Calculations on CrMn2Pt [P4/mmm, tetragonal] with TM (remark: doubtful) yield a volume of 13 Å³/atom.
Calculations on Hf2Cr3Mn [R-3m, rhombohedral] (under uniaxial strain of +2.4% in the [11-20] direction) with LDA (VWN) yield a calculated band gap of 0.0 eV.
With r²SCAN+rVV10, we obtain for ZnGeSe2 [R3m, rhombohedral] a volume of 24 Å³/atom.
With HSE06, we obtain for Sr4SbAs3H4 [Cm, monoclinic] a hole mass (harmonic mean over directions) of 0.268 m_e and an energy of mixing from SrAsH and SrSbH in the P21/m structure of 11.47 meV/atom.
With HISS, we obtain for PtB [Cmcm, orthorhombic] (cell parameters taken from NiB) a calculated band gap of 0.0 eV.
Calculations on beta-W (under uniaxial strain of +0.5% in the [110] direction) with MACE-MPA-0 (machine-learned potential) (remark: without LO-TO splitting) yield a highest zone-center phonon of 185 cm-1.
Calculations on ZrSi2 [Cmcm] (-3% biaxial strain in the (001) plane) with OFR2 yield a density of states within about 0.2 eV of the Fermi level of 0.196 states/eV per atom, an energy relative to the unstrained cell of 24.93 meV/atom and a mean in-plane stress, positive in tension of -8.339 GPa.
With vdW-DF-cx, we obtain for MgGeP2 [Pna21, orthorhombic] a volume of 23 Å³/atom.
With PET-OMat-S (machine-learned potential), we obtain for YAgGe2S4 [P2/m, monoclinic] a lowest optical phonon at the zone centre (negative if imaginary) of -57.34 cm⁻¹.
With r²SCAN+D3(BJ), we obtain for YPSe4 [P-1, triclinic] (P = 1.5 GPa) (remark: without LO-TO splitting) a highest zone-center phonon of 478 cm-1.
With PBEsol, we obtain for GaAl2As2Sb [Pm] a calculated band gap of 0.7 eV.
Calculations on Na2N2C2SO [Pm, monoclinic] with rVV10 yield a mean distance from the Na site to its 2 nearest neighbours of 2.406 Å.